Simulation summary

HSE06 gives La3Bi6SbAs2 in C2/m, monoclinic (+1% biaxial strain in the (010) plane, other dimensions held) an electronic DOS in a window of about ±0.4 eV centered on the Fermi energy of 0.485 states/eV per atom, a strain energy of 2.427 meV per atom and a direction-averaged in-plane stress σip (positive for tension) of 1.316 GPa.
OFR2 gives intermetallic ZrTiTa2Mo6 in Amm2, orthorhombic (-1% biaxial strain in the (001) plane) an electronic DOS in a window of about ±0.2 eV centered on the Fermi energy of 0.854 states/eV per atom.
LDA gives Ta2Zr2GeSi in P4mm (remark: doubtful: it includes the strain energy of another functional's geometry) a formation energy from the elements of -0.3 eV atom⁻¹.
r²SCAN predicts that intermetallic FeNi3Al4 in P4/mmm, tetragonal (+1.2% biaxial strain in the (100) plane) has a lattice constant c of 11.52 angstrom, a density of 5.973 g cm⁻³, a ⟨dNN⟩ of 2.473 angstrom, a shortest Fe nearest-neighbour distance of 2.444 angstrom, a longest center-to-vertex distance in the Fe coordination polyhedron of 2.444 angstrom and an out-of-plane strain normal to (100) of -1.144 %.
PET-OMAD-S (machine-learned potential) predicts that BaCaNiSbO6 in F-43m (remark: doubtful: the cell and its end members may not have kept one structure) has a ΔH_mix relative to Ba2NiSbO6 (Fm-3m) and Ca2NiSbO6 (Fm-3m) of 18.78 meV per atom.
LDA gives intermetallic BaSrCu2Zn2 in P-3m1, trigonal an atomic volume of 23 Å3/atom.
vdW-DF-cx gives GaIBr in C2/m, monoclinic a formation energy from the elements of -0.9 eV atom⁻¹.
r²SCAN gives Rb2AuCuTe2 in P-6m2 a frequency of the lowest Γ-point optical mode (negative values denote imaginary frequencies) of 28.17 cm⁻¹.
PBEsol predicts that PbPtWO6 in P312 has a formation energy from the elements of -1.4 eV atom⁻¹.
LDA (VWN) gives intermetallic TaNbV4 in F-43m, cubic (on the lattice of ZrNbV4) an electronic DOS in a window of about ±0.2 eV centered on the Fermi energy of 1.675 states/eV per atom.
MACE-MPA-0 (machine-learned potential) predicts that Ti3VC2Ge2 in P3m1, trigonal has a formation energy from the elements of -0.8 eV atom⁻¹.
LAK gives AlSn3C3N in Pm, monoclinic a theoretical smallest direct gap of 1.628 eV.